{"compound": "Si0.5Ge0.5/Si(001) heterointerface", "method": "DFT (r2SCAN)", "remark": "the alloy is an ordered stand-in", "valence band offset of Si0.5Ge0.5 with respect to Si [eV]": 0.33, "conduction band offset of Si0.5Ge0.5 with respect to Si [eV]": 0.10}